DFT results

| compound | system | theory | remark | quadrupole interaction constant C_Q of the ⁷¹Ga nucleus [MHz] |
|---|---|---|---|---|
| reduced-density amorphous InGaZnO4 (ρ = 5.24 g cm⁻³) | Ga atom (bonded to 3 O and 1 H; to 4 O without the defect; 1.84 Å from the defect) at an O vacancy holding one H (charge -1; as H on metal; the missing O was bonded to 2 Ga and 1 Zn; nearest metals Ga at 1.8 Å, Ga at 1.9 Å, Zn at 2.4 Å, Zn at 3.1 Å and Zn at 3.3 Å) | HSE06 on r²SCAN geometries | such values missed their lab check; a learned potential made the glass; metals trap two of the electrons, and in HSE06 such forms are almost never as stable as charge +1 | 39.7 |